Within PBEsol, Li2MnTeO6(100) surface [C2] (film thickness 7.1 Å) is found to have a valence band maximum below the vacuum level of 6.07 eV.